First-principles data

* Si61N6H33 glass (at.%, 1.900 g/cm3): r2SCAN (remark: a learned potential made the glass) static dielectric constant 9.52
* SiO1.106N0.596 glass: r2SCAN (remark: a learned potential made the glass) static dielectric constant 5.48
* (ZrO2)0.751(Al2O3)0.156(GeO2)0.092 glass: r2SCAN (remark: a learned potential made the glass) static dielectric constant 18.6
* In6Ge22Se72 glass: r2SCAN (remark: a learned potential made the glass) static dielectric constant 9.22
* Al0.64Zr0.29Si0.07O1.061N0.413 glass: r2SCAN (remark: a learned potential made the glass) static dielectric constant 13.4
* (La2O3)0.323(Nb2O5)0.29(SiO2)0.274(TeO2)0.113 glass: r2SCAN (remark: a learned potential made the glass) static dielectric constant 19.4
* (Al2O3)0.77(BaO)0.23 glass: r2SCAN (remark: a learned potential made the glass) static dielectric constant 9.66
* amorphous Ge21Sb13Te45S21: r2SCAN (remark: a learned potential made the glass) static dielectric constant 22.0
* amorphous Zr70Si20Al10 oxynitride with 29% N: r2SCAN (remark: a learned potential made the glass) static dielectric constant 19.7
* (HfO2)0.526(Al2O3)0.17(ZrO2)0.304 glass: r2SCAN (remark: a learned potential made the glass) static dielectric constant 18.5
* (ZrO2)0.509(La2O3)0.18(SiO2)0.248(Al2O3)0.062 glass: r2SCAN (remark: a learned potential made the glass) static dielectric constant 16.9
* tin indium aluminum gallium oxide glass (Sn0.29In0.28Al0.25Ga0.18O1.645): r2SCAN (remark: a learned potential made the glass) static dielectric constant 13.0
* amorphous Si25Te75: r2SCAN (remark: a learned potential made the glass) static dielectric constant 14.7
* (In2O3)0.538(Ga2O3)0.171(ZnO)0.291 glass: r2SCAN (remark: a learned potential made the glass) static dielectric constant 14.2
* Si30Se32S38 glass: r2SCAN (remark: a learned potential made the glass) static dielectric constant 5.19
* amorphous Si61Y39 oxynitride with 31% N: r2SCAN (remark: a learned potential made the glass) static dielectric constant 11.0
* amorphous Hf84Ti16 oxide: r2SCAN (remark: a learned potential made the glass) static dielectric constant 20.9
* Sn6Ge20Te35Se39 glass: r2SCAN (remark: a learned potential made the glass) static dielectric constant 18.2
* amorphous Ge29Sb18Se53: r2SCAN (remark: a learned potential made the glass) static dielectric constant 19.2
* (ZrO2)0.699(TiO2)0.226(La2O3)0.075 glass: r2SCAN (remark: a learned potential made the glass) static dielectric constant 25.9
* (Ga2O3)0.429(GeO2)0.286(SnO2)0.286 glass: r2SCAN (remark: a learned potential made the glass) static dielectric constant 11.2
* (Ta2O5)0.58(Y2O3)0.42 glass: r2SCAN (remark: a learned potential made the glass) static dielectric constant 18.5
* (ZnO)0.488(ZrO2)0.349(In2O3)0.163 glass: r2SCAN (remark: a learned potential made the glass) static dielectric constant 17.6
* (HfO2)0.758(Ta2O5)0.161(Al2O3)0.081 glass: r2SCAN (remark: a learned potential made the glass) static dielectric constant 19.1